compound; space group; case; theory; remark; result
Li3TaTe4; P-43m; -; HSE06+BSE; -; "binding energy E_bind of the lowest momentum-direct exciton 1.115 eV; photon energy of the first optically allowed exciton resonance 2.000 eV"
CoAg3C6As6; P-31m, No. 162; -; r²SCAN; doubtful; harmonic mean of the directional hole effective masses 1.437 m0
RuRh3Al4; P4/mmm, No. 123; -; HSE06; -; formation energy from the elements -1.28 eV/atom
Hg3Zn2Se5; R3m; -; PET-MAD-S 1.6 (machine-learned potential); -; "Voigt–Reuss–Hill shear modulus 17.95 GPa; Young's modulus (Voigt–Reuss–Hill average) 48.17 GPa; stiffness matrix element C11 75.05 GPa; stiffness matrix element C12 36.41 GPa; stiffness matrix element C13 34.73 GPa; stiffness matrix element C33 97.57 GPa"
CsRbHgO2; I4mm, No. 107; -; HSE06; -; volume 27.3 A^3/atom
TiHg; Pmma, No. 51; -; HSE06; -; calculated electronic band gap 0.00 eV
TlSbS3; Cmc21, No. 36; -; LDA; -; formation energy from the elements -0.38 eV/atom
Li5NBr2; Immm, No. 71; sheared by +1.12% between the [010] and [100] axes; HSE06; -; "calculated smallest direct gap 3.534 eV; strain energy 0.152 meV per atom; τ_shear 0.256 GPa"
SrYCuS3; Cmcm, No. 63; -; r²SCAN; -; CBM effective mass 0.65 m0
Zr2AgSi; P4/mmm, No. 123; constrained to the Zr2AgAl lattice; OFR2; -; "density of states within about 0.2 eV of the Fermi energy 0.787 states/eV per atom; average Fermi velocity 3.648 10⁵ m/s"
ordered Sc0.25In0.5Al0.25N; Cmmm, No. 65; -; HSE06; -; volume 11.2 A^3/atom
3R-TaS2; R3m, No. 160; (0001) biaxial strain, ε = +2%; r2SCAN+rVV10; -; "density of states within about 0.2 eV of the Fermi energy 0.805 states/eV per atom; average Fermi velocity 2.483 10⁵ m/s; strain energy 12.87 meV per atom; average in-plane stress (tensile positive) 5.222 GPa"
3C-SiC; -; (111) biaxial strain, ε = +1%; CAM-B3LYP; -; lowest optical-branch frequency at the BZ center (negative for an imaginary mode) 798.1 cm^-1
ordered ZnGeP1.5Sb0.5; C2, No. 5; -3.6% [010] uniaxial strain, lateral dimensions fixed; HSE06; -; "calculated smallest direct gap 1.417 eV; strain energy 10.56 meV per atom; uniaxial stress (tension positive) -4.343 GPa"
CsSiSe3; P-1, No. 2; -; r²SCAN; -; "lowest optical-branch frequency at the BZ center (negative for an imaginary mode) 33.89 cm^-1; one-third of the trace of the high-frequency dielectric tensor 4.860; static refractive index n(0) averaged over directions 2.204"
LaBi2O4Br; P4/mmm, No. 123; -; LDA; -; calculated electronic band gap 1.07 eV
ordered In0.25Ga0.75P0.25Sb0.75; Pmm2, No. 25; -; AM05; -; formation energy from the elements -0.12 eV/atom
CaCu4P2; R-3m, No. 166; -; r2SCAN+SOC; -; density of states within about 0.2 eV of the Fermi energy 0.185 states/eV per atom
Ni5SiAs; P4/mmm, No. 123; +1% [001] uniaxial strain, lateral dimensions fixed; PBEsol; without LO-TO splitting; ω_max(Γ) 321 cm^-1
SrPbHf2O6; Imm2, No. 44; -; PBEsol; -; volume 13.6 A^3/atom
ScZn3InO6; R3m, No. 160; -; PBEsol; -; "stiffness matrix element C13 92.14 GPa; stiffness matrix element C33 211.0 GPa; stiffness matrix element C44 44.33 GPa; Hill-averaged Poisson ratio 0.354; longitudinal sound velocity vl (polycrystalline) 6.208 km/s; transverse sound velocity vt of the polycrystalline aggregate 2.949 km/s"
CaCu2SiSe4; I-42m, No. 121; -; SevenNet-0 (machine-learned potential); doubtful: it relaxed to a cell whose proportions differ from the given one's by over 8%; lowest optical-branch frequency at the BZ center (negative for an imaginary mode) 45.47 cm^-1
RbScO2; P4/nmm, No. 129; 3 GPa; PBEsol; -; enthalpy difference with respect to the P63/mmc structure 63.70 meV per atom
IrGaS; Pmn21, No. 31; -; HSE06; without LO-TO splitting; ω_max(Γ) 440 cm^-1
ordered Ga0.4Al0.6P0.6As0.4; R3m, No. 160; -; r2SCAN+rVV10; -; harmonic mean of the directional hole effective masses 0.271 m0
CoNiCu4; P4/mmm, No. 123; -; r²SCAN; without LO-TO splitting; ω_max(Γ) 275 cm^-1
LaCuO3; R-3c; -2.4% uniaxial strain along [0001]; PBEsol+DMFT; -; calculated electronic band gap 0.00 eV
ZrNiSi2; P4/nmm; -; PET-OMat-S (machine-learned potential); -; "Voigt–Reuss–Hill shear modulus 89.38 GPa; Young's modulus (Voigt–Reuss–Hill average) 219.3 GPa; stiffness matrix element C11 235.3 GPa; stiffness matrix element C12 89.75 GPa; stiffness matrix element C13 89.83 GPa; stiffness matrix element C33 197.0 GPa"
K2CaMgAs2; P-4m2, No. 115; -; N12; -; K0 25 GPa
LiAg2SbS4; I-4, No. 82; +1% [110] uniaxial strain, lateral dimensions fixed; mBJ; -; calculated smallest direct gap 1.681 eV
ordered BaZn0.5Cd0.5; P4/mmm, No. 123; -; vdW-DF2; -; volume 37.6 A^3/atom
Ti2PtPdGa2; P-6m2, No. 187; -; r²SCAN; -; formation energy from the elements -0.79 eV/atom